Simulation summary

r2SCAN+SOC predicts that a (110) slab of Ta-W-Mo compound TaW2Mo8 in C2/m, #12 (4.1 Å thick) has a calculated energy band gap of 0.00 eV.